Computed values

According to HISS, Ir3RhIn4 (space group I4/mmm) has a density of states within about 0.4 eV of the Fermi level of 0.327 states/eV per atom. According to PBEsol, the point defect Ag_In in Pt7In (space group Fm-3m) (1 in 4) has a density of states within about 0.4 eV of the Fermi level of 1.014 states/eV per atom. According to r²SCAN, Sr2Ir3CuGa4 (space group P-4m2) has a density of states within about 0.4 eV of the Fermi level of 0.427 states/eV per atom. At the rev-vdW-DF2 level, Pt2S3Se (space group Pm) shows a density of states within about 0.4 eV of the Fermi level of 0.189 states/eV per atom. According to GFN1-xTB (tight binding), TaNbMoWSe8 (space group Pm) (remark: doubtful: it relaxed to a cell whose proportions differ from the given one's by over 8%) has a density of states within about 0.4 eV of the Fermi level of 0.512 states/eV per atom. At the LDA level, the point defect Vac_Nb× in ZrNbCo4 (space group F-43m) (24-atom cell) shows a density of states within about 0.4 eV of the Fermi level of 1.479 states/eV per atom, a spin polarisation near the Fermi level of -10.21 %, a net spin moment of the cell of 4.656 μB and a largest spin moment on one atom of 0.630 μB. According to r²SCAN, CrB-type ScSi (space group Cmcm) has a density of states within about 0.4 eV of the Fermi level of 0.487 states/eV per atom. At the PBEsol level, the point defect Zr_La in LaAg2Al3 (space group P6/mmm) (1 in 9) shows a density of states within about 0.4 eV of the Fermi level of 0.316 states/eV per atom. According to OFR2, rubidium copper trifluoride (space group Cmmm) has a density of states within about 0.4 eV of the Fermi level of 0.283 states/eV per atom. According to PBEsol, FeCo2B4 (space group Immm) has a density of states within about 0.4 eV of the Fermi level of 0.563 states/eV per atom, a spin polarisation near the Fermi level of -18.32 % and a largest spin moment on one atom of 1.239 μB. At the PBEsol level, P substituting for N (next to 3 Nb and 3 V) in Nb3V2N5 (space group P-6m2) (1 in 20) shows a density of states within about 0.4 eV of the Fermi level of 0.218 states/eV per atom. According to HSE06+D3(BJ), the point defect As_S (site 1 of 3) in TiPt4S3Se7 (space group P3m1) (1 in 9) has a density of states within about 0.4 eV of the Fermi level of 0.128 states/eV per atom. At the r²SCAN level, the point defect Bi_Ta in HfTaN (space group P4/nmm) (1 in 8) shows a density of states within about 0.4 eV of the Fermi level of 0.488 states/eV per atom. At the WC level, Co8Ni (space group I4/mmm) shows a density of states within about 0.4 eV of the Fermi level of 1.160 states/eV per atom, a spin polarisation near the Fermi level of -66.51 % and a largest spin moment on one atom of 1.712 μB. According to HSE12s, the point defect Cl_N (6-fold site) in Ca3Ta3WN8 (space group R-3m) (1 in 16) (remark: doubtful: the average over energy may be far from the value at the Fermi level itself, and can even change the other way) has a density of states within about 0.4 eV of the Fermi level of 0.318 states/eV per atom. At the r²SCAN level, the point defect Co_Si× in ThCr2Si2-type LaCo2Si2 (25-atom cell) shows a density of states within about 0.4 eV of the Fermi level of 0.699 states/eV per atom.